First-principles data

r²SCAN run on Zr4InGe7 (space group I-4m2) finished: optical reflectivity R at 450 nm = 57 %, optical reflectivity R at 550 nm = 57 %, optical reflectivity R at 633 nm = 56 %, optical reflectivity R at 650 nm = 56 %
r²SCAN run on La10Bi8O27 (space group P1) finished: VB1–VB2 splitting = 0.47 eV
r2SCAN+rVV10 run on Ba2AlBiAs (space group P21/m) finished: optical reflectivity R at 450 nm = 36 %, optical reflectivity R at 550 nm = 30 %, optical reflectivity R at 633 nm = 29 %, optical reflectivity R at 650 nm = 30 %
r²SCAN run on EuTa2O6 (space group P4/mmm) finished: C11 = 443 GPa, C12 = 72.4 GPa, C13 = 124 GPa, C33 = 447 GPa, C44 = 58.0 GPa, C66 = 83.8 GPa
r2SCAN+rVV10 run on La5As4S (space group Immm) finished: interband imaginary permittivity ε″ at 0.5 eV = 1.0, interband imaginary permittivity ε″ at 0.75 eV = 0.37, interband imaginary permittivity ε″ at 1 eV = 0.23, interband imaginary permittivity ε″ at 1.25 eV = 0.58, interband imaginary permittivity ε″ at 1.5 eV = 2.4, interband imaginary permittivity ε″ at 2 eV = 7.4
r²SCAN run on NaLiV2O6 (space group C2/c) finished: formation enthalpy = -2.52 eV/atom
r²SCAN run on BaCo2P2 (space group I4/mmm) finished: C11 = 187 GPa, C12 = 23.4 GPa, C13 = 63.6 GPa, C33 = 131 GPa, C44 = 50.0 GPa, C66 = 62.6 GPa
r²SCAN run on Ag2MgSnS4 (space group P-42m) finished: me* in the ab plane = 0.21 m0, electron effective mass along c = 0.28 m0